Calculated properties

## Hf3TiS4Se4, Nb-on-Hf substitution (site 2 of 3) in a sheet, 1 out of 9
HSE results
calculated E_LUMO − E_HOMO: 0.570 eV

## In2Ga3As3Sb2 (space group Cm, no. 8), (010) surface, 4.2 Å thick
HSE results
calculated band-gap energy: 1.87 eV

## Zr3Ti3GeSi2 (space group P31m, no. 157)
rev-vdW-DF2 results
DOS within ~0.4 eV of EF: 0.811 states/eV per atom

## Li4Zn2SiGeS8 (space group C2, no. 5)
SevenNet-l3i5 (machine-learned potential) results
volume: 20.2 Å^3/atom

## Ti2S3 (space group R-3, no. 148), P-on-S substitution, 1 out of 18
DFT-LDA results
remark: doubtful: it includes the strain energy of another functional's geometry
ΔE_sub: 1.66 eV

## Mg2ScZn (space group I4/mmm, no. 139), (100) surface, 11.3 Å thick
MACE-MPA-0 (machine-learned potential) results
specific surface energy: 0.97 J/m^2

## MgHf3N4 (space group Pm-3m, no. 221), neutral N vacancy defect (next to 6 Hf), periodic cell with 32 atoms
GGA-PBEsol results
DOS within ~0.4 eV of EF: 0.178 states/eV per atom

## ordered Cd0.5Zn0.5Te (space group Pmc2_1, no. 26), (110) surface, 7.7 Å thick
HSE results
calculated band-gap energy: 2.36 eV

## NaAlP2Se6, neutral antisite Al on the Na sublattice in a sheet, periodic cell with 40 atoms
GGA-PBEsol results
EA: 4.19 eV

## CaAu2Al (space group R-3m, no. 166)
r²SCAN results
DOS within ~0.2 eV of EF: 0.421 states/eV per atom
mean carrier speed at the Fermi energy: 8.385 10⁵ m/s

## SrPt3Al2 (space group P6/mmm, no. 191), Si-on-Al substitution, 16.7% Si doping
LAK results
DOS within ~0.4 eV of EF: 0.277 states/eV per atom

## Cd2OS (space group Pnma), Hg substituting for Cd (4-fold site), 1 in 16
HSE results
remark: doubtful: it includes the strain energy of another functional's geometry
ΔE_sub: 1.48 eV

## InCrO3 (space group R-3), neutral In-on-Cr antisite, 40-atom cell, from the pure elements
r2SCAN+rVV10 results
formation energy E_f: 1.71 eV

## ScZrPtPd (space group F-43m, no. 216), (110) surface, 4.6 Å thick
PET-OMAD-S (machine-learned potential) results
specific surface energy: 1.21 J/m^2

## Mg4RhNi (space group P4/mmm, no. 123)
PBEsol+DMFT results
largest long-lived d-shell local moment in the paramagnetic state: 0.075 μB
instantaneous d-shell moment (maximum over sites): 0.921 μB
m*/m_band: 1.115

## CrPd14Ag (space group P4/mmm, no. 123), neutral Pd vacancy defect (site 4 of 5), periodic cell with 32 atoms
HSEsol results
DOS within ~0.4 eV of EF: 0.619 states/eV per atom
spin polarisation in the vicinity of the Fermi level: -57.99 %
net spin magnetisation per cell: 0.517 μB
largest atomic spin magnetic moment: 3.534 μB